DFT results

diamond (C), substitutional Fe dopant, minimum-energy configuration at every charge state
functional: DFT-HSE06
remark: it may have changed its form
change in defect formation energy at +1% strain under uniaxial stress along [110] for charge state -1, most favorable orientation, Fermi level at the VBM: -392 meV